First-principles data

Ir(CH2CHCH2)3* → Ir(CH2CHCH2)2(CH2CCH2)* + H* on Ir(111) precovered with 5.6 CO/nm², 1.61 nm² cell by rev-vdW-DF2 (remark: this method missed its lab check on clean surfaces' barriers; the barrier may be too low, as DFT didn't follow the whole path) => activation energy from the adsorbed reactant 0.63 eV
the reaction Rh(C2H4)2(acac)* → Rh(C2H4)(acac)* + C2H4* on Rh(211) precovered with 5.6 CH3 per nm², 1.78 nm² cell, acac: acetylacetonate by optB88-vdW//rev-vdW-DF2 (remark: the same calculation in rev-vdW-DF2 missed its lab check on clean surfaces' barriers; DFT didn't follow the whole path) => activation energy from the adsorbed reactant 0.31 eV, apparent activation energy relative to the gas-phase reactant -0.75 eV
reaction Ru(cod)(CO)3* → Ru(CO)3* + cod* on Ru(0001) precovered with 1.3 cod per nm², 1.59 nm² cell, cod: 1,5-cyclooctadiene by RPBE//rev-vdW-DF2 (remark: an adsorbed state may be short-lived; only an estimate, as no saddle converged) => activation energy from the adsorbed reactant 2.85 eV
reaction Al(iPr-amd)Cl* → Al(iPr-amd)* + Cl* on Al-terminated NiAl(100), iPr-amd: N,N'-diisopropylacetamidinate by optB88-vdW//rev-vdW-DF2 (remark: the same calculation in rev-vdW-DF2 missed its lab check) => activation energy from the adsorbed reactant 0.74 eV
dissociation of adsorbed BH3 into adsorbed BH2 and H on Cl-precovered Mo(321) (7.2 Cl atoms per nm²), 1.11 nm² cell by RPBE//rev-vdW-DF2 (remark: the layer rearranges into a higher form than its reference, and a lower one may exist; the top lies below the separated reactants or products) => activation energy from the adsorbed reactant -0.08 eV, Ea,rev (from separately adsorbed products) 0.30 eV, transition-state energy relative to that on the clean surface, both referenced to the gas phase 0.67 eV
HCHO* dissociation to HCO* and H* on C54-phase TiSi2(131) with mixed Si/Ti termination (indexed with a < b < c) by r2SCAN+rVV10//rev-vdW-DF2 (remark: the same calculation in rev-vdW-DF2 missed its lab check) => activation energy from the adsorbed reactant 0.83 eV, apparent activation energy relative to the gas-phase reactant -1.64 eV
the reaction SiCl4* → SiCl3* + Cl* on Si-terminated CoSi2(111) precovered with 3.4 (Cp) per nm², 1.49 nm² cell by r2SCAN+rVV10//rev-vdW-DF2 (remark: the same calculation in rev-vdW-DF2 missed its lab check on clean surfaces' barriers; the barrier may be too high, as the path starts above the reactants' lowest state; the surface itself rearranges; the layer rearranges into a higher form than its reference, and a lower one may exist; the search may have missed a lower arrangement of the layer; the barrier may be too low, as DFT didn't follow the whole path) => activation energy from the adsorbed reactant 1.91 eV, apparent activation energy relative to the gas-phase reactant 1.45 eV
Ni(CH2CHCH2)2* dissociation to Ni(CH2CHCH2)(CH2CHCH)* and H* on the Ni/Si-terminated NiSi(111) surface at a preadsorbed CH3 coverage of 5.2 nm⁻², 1.16 nm² cell by RPBE//rev-vdW-DF2 (remark: the surface itself rearranges; the layer rearranges into a higher form than its reference, and a lower one may exist; the reactant is unbound in this method, so this means little) => activation energy from the adsorbed reactant 3.12 eV
the reaction C2H5* → C2H4* + H* on Al-terminated D023-ZrAl3(110) by r2SCAN+rVV10//rev-vdW-DF2 (remark: the same calculation in rev-vdW-DF2 missed its lab check) => activation energy from the adsorbed reactant 1.26 eV
reaction AlH(acac)* → AlH* + acac* on Al/Cu-terminated η2-CuAl(001) (axes b < c < a), acac: acetylacetonate by RPBE//rev-vdW-DF2 (remark: a much lower path may exist; DFT didn't follow the whole path) => activation energy from the adsorbed reactant 1.25 eV
the reaction SiH3CH3* → SiH2CH3* + H* on Si-terminated TaSi2(10-12) precovered with 9.2 Cl per nm², 1.53 nm² cell by r2SCAN+rVV10//rev-vdW-DF2 (remark: the same calculation in rev-vdW-DF2 missed its lab check on clean surfaces' barriers; the surface itself rearranges; the layer has a lower arrangement that the search missed; the layer rearranges into a higher form than its reference, and a lower one may exist; may include a further rebuilding of the surface; the layer is metastable) => activation energy from the adsorbed reactant 1.00 eV
reaction Ru(dmbd)(CO)3* → Ru(CO)3* + dmbd* on Al-terminated RuAl(100) precovered with 6.2 CH3 per nm², 1.61 nm² cell, dmbd: 2,3-dimethylbutadiene by RPBE//rev-vdW-DF2 (remark: a lower path may have been missed; DFT didn't follow the whole path; the reactant is unbound in this method, so this means little) => activation energy from the adsorbed reactant 2.43 eV
decomposition of surface-bound Ni(CH3N(CH3)CH2CHN(CH3)CH3) to adsorbed Ni and adsorbed CH3N(CH3)CH2CHN(CH3)CH3 on nickel (111) by rev-vdW-DF2 (remark: this method missed its lab check) => activation energy from the adsorbed reactant 0.94 eV
reaction Ni(CO)4* → Ni(CO)3* + CO* on Ni-terminated δ-Ni2Si(100) (axes b < a < c) precovered with 4.8 I per nm², 1.05 nm² cell by optB88-vdW//rev-vdW-DF2 (remark: the same calculation in rev-vdW-DF2 missed its lab check on clean surfaces' barriers; the layer rearranges into a higher form than its reference, and a lower one may exist; it may split as it lands; the saddle has no imaginary mode on a rigid slab) => activation energy from the adsorbed reactant 0.03 eV
reaction Al(CH3CH(CH2)CH3)(acac)* → Al(CH3CH(CH2)CH3)* + acac* on Al/Cu-terminated θ-CuAl2(101), acac: acetylacetonate by RPBE//rev-vdW-DF2 => activation energy from the adsorbed reactant 1.01 eV
scission of surface-bound Hf(NH2)F4 into surface-bound HfF4 and NH2 on the Hf/N termination of HfN(100) by rev-vdW-DF2 (remark: this method missed its lab check) => activation energy from the adsorbed reactant 1.34 eV